First-principles data

| Crystal | Symmetry | Method | Shear modulus [GPa] | Young's modulus [GPa] |
|---|---|---|---|---|
| Ca3 Ga2 O12 Te2 | I-42d, No. 122 | DFT-r2SCAN | 60 | 152 |
| Ag1 Au13 Cu8 Pd2 | Cmm2, No. 35 | DFT-r2SCAN | 37 | 103 |
| AsON | I212121 | r²SCAN+rVV10 | 30 | 74 |
| Co15 F16 Li1 O24 Te8 | P1, No. 1 | r²SCAN+U | 43 | 109 |
| Ba2BiZnO6 | Fm-3m | DFT-r2SCAN | 42 | 112 |
| N16 O9 W1 Zr15 | P1, No. 1 | DFT-r2SCAN | 100 | 258 |
| C4 Hf2 Sc3 Ti1 | P-3m1, No. 164 | DFT-r2SCAN | 96 | 232 |
| RbBa2AgHg2Se2S2F2 | C2/m | DFT-r2SCAN | 11 | 28 |
| P1 W3 | I-42m, No. 121 | DFT-r2SCAN | 116 | 309 |
| Re1 Ta2 | I4/mmm, No. 139 | DFT-r2SCAN | 134 | 344 |
| Mg4TiPd5 | Cmmm | DFT-r2SCAN | 39 | 104 |
| Cu2 Hg1 S4 Si1 | Pmn2<sub>1</sub>, No. 31 | DFT-r2SCAN | 30 | 81 |
| Rb2SiBr4 | P21/m | DFT-r2SCAN | 5 | 14 |
| TaMoC2 | P63/mmc | DFT-r2SCAN | 167 | 430 |
| Al2 C1 S1 | P-3m1, No. 164 | r²SCAN+rVV10 | 36 | 90 |
| Au2 Hf3 N6 Zr4 | R-3m, No. 166 | DFT-r2SCAN | 120 | 302 |